Computed values

Task: estimate the r2SCAN+rVV10 result for orthorhombic indium monosulfide (space group Cmce).
Answer: formation energy -0.70 eV/atom
Measurements on InS (Pnnm) find a formation enthalpy of -138.1 kJ/mol (298.15 K).

Q: What does r2SCAN, harmonic give for RuZn5 (space group I4) (element: Zn)?
A: The lowest Γ-point optical phonon frequency (r2SCAN, negative if imaginary) is 23 cm-1, the highest Γ-point phonon frequency without LO-TO splitting (r2SCAN) is 254 cm-1, the softest cell-doubling zone-boundary phonon in r2SCAN (imaginary frequencies given as negative) is -4 cm-1 and the ω_max (r2SCAN) is 254 cm-1.

Task: estimate the r2SCAN+rVV10 result for orthorhombic TlCs₂As₇ (space group P2₁2₁2₁) (temperature: 300).
Answer: r2SCAN Boltzmann-transport lattice thermal conductivity κl along the best-conducting direction at 300 K 0.22 W/m·K, isotopically pure average lattice thermal conductivity at 300 K (r2SCAN, BTE) 0.20 W/m·K, τ_4ph⁻¹/τ_tot⁻¹ for heat-carrying modes (r2SCAN-BTE, T = 300 K) 14.0 %, phonon mean free path at 50% cumulative lattice thermal conductivity at 300 K (BTE, r2SCAN) 8.7 nm, κph,a (300 K, r2SCAN BTE) 0.22 W/m·K and κL along b at 300 K (r2SCAN, phonon BTE) 0.20 W/m·K

Task: estimate the r2SCAN meta-GGA result for the (321) surface of LiBa4Ir3N6 (space group Im-3m) (remark: may be polar).
Answer: surface formation energy 0.84 J/m^2

Q: What does r2SCAN meta-GGA give for a hexagonal Be₃CoV₃B₂(112̄1) slab (space group P6̄2m) (no spin)?
A: The surface formation energy is 3.07 J/m^2.

Q: What does strained cells' stresses (r2SCAN) give for LiMoO2 (space group P-1)?
A: The longitudinal modulus used as AMSET input is 304 GPa.

Q: What does DFT-LDA give for the (20-23) surface of Sc2WOs3 (space group P63/mmc)?
A: The surface formation energy is 2.85 J/m^2.

Q: What does r2SCAN meta-GGA give for CrTiN2 (space group I41/amd)?
A: The formation energy is -1.37 eV/atom.

Task: estimate the r2SCAN meta-GGA result for orthorhombic Au₅Ag₅Rb₂ (space group Pmmm).
Answer: phonon-limited electrical resistivity at 300 K in the lowest-resistivity direction 5.75 uOhm cm, ratio of the largest to the smallest principal resistivity 3.54, Ziman resistivity ρe-ph at T = 77 K (r²SCAN) 2.48 uOhm cm, temperature coefficient of the phonon-limited resistivity at 300 K in r2SCAN 0.340 % per K, electron transport lifetime τtr at 300 K (Drude model, r2SCAN) 16.4 fs and Drude plasma frequency calculated with r2SCAN 5.22 eV

Task: estimate the G0W0@r2SCAN result for monoclinic C₁₆H₂₀B₂N₂ (space group P2₁/c).
Answer: calculated difference between the direct and fundamental G0W0 band gaps without excitonic effects 0.11 eV

Q: What does r2SCAN meta-GGA give for hexagonal BeZrC (space group P6₃/mmc)?
A: The minimum over directions of the r2SCAN phonon-limited resistivity ρ at 300 K is 6.80 uOhm cm, the ratio of the largest to the smallest principal resistivity calculated with r2SCAN is 1.27, the Ziman resistivity ρe-ph at T = 77 K (r²SCAN) is 0.45 uOhm cm, the temperature coefficient of the phonon-limited resistivity at 300 K is 0.473 % per K, the electron transport lifetime τtr at 300 K (Drude model, r2SCAN) is 34.7 fs and the Drude plasma frequency calculated with r2SCAN is 4.39 eV.

Task: estimate the r2SCAN meta-GGA result for orthorhombic OsHo₃O₇ (space group C222₁).
Answer: formation energy -3.10 eV/atom

Task: estimate the r2SCAN meta-GGA result for the (210) surface of LuB12 (space group Fm-3m).
Answer: surface formation energy 2.91 J/m^2

Task: estimate the HSE06 hybrid DFT result for trigonal PbAs₂O₆ (space group P3̄1m).
Answer: calculated band gap 3.86 eV

Q: What does r2SCAN meta-GGA give for ZnMoN2 (space group P63mc)?
A: The magnetic moment is 0.00 Bohr magnetons per atom.

Q: What does r2SCAN meta-GGA give for tetragonal ZnHgI₄ (space group I4₁cd)?
A: The magnetic moment is 0.00 Bohr magnetons per atom.